{"formula": "amorphous InGaZnO4 with a low mass density of 5.53 g cm⁻³", "case": "O atom (bonded to 1 In, 1 Ga and 2 Zn; 3.08 Å from the defect) at an O vacancy holding one H (charge +1; as H on metal; the missing O was bonded to 2 In, 1 Ga and 1 Zn; nearest metals Ga at 1.7 Å, Zn at 2.0 Å, In at 2.6 Å, In at 2.9 Å and Ga at 3.2 Å)", "xc": "LAK on r²SCAN geometries", "remark": "such values missed their lab check; a learned potential made the glass; the sign means little, as η is near 1", "¹⁷O quadrupolar coupling constant C_Q [MHz]": -1.47}
{"formula": "amorphous SiO2 with 4.1 OH per 100 Å² of surface", "case": "reaction O-H* + Mo(NtBu)2(NMe2)2 → O-Mo(NtBu)2(NMe2)* + HNMe2 (Mo(NtBu)2(NMe2)2 = bis(tert-butylimido)bis(dimethylamido)molybdenum) at a full inhibitor layer of bis(dimethylamino)dimethylsilane (bound by SiMe2(NMe2)2 + H* → SiC4H12N* + C2H7N; 2.1 per nm²), less one molecule per cell,, 1.45 nm² supercell", "xc": "HSE06-D3(BJ)//r²SCAN+rVV10", "remark": "not checked against measurements; one patch of a glass that a learned potential made; the reference layer relaxed to a lower form; the slab has a lower form", "reaction energy with the products still adsorbed, referenced to the separated reactants [eV]": -1.30, "overall reaction energy, separated reactants to separated products [eV]": -0.91}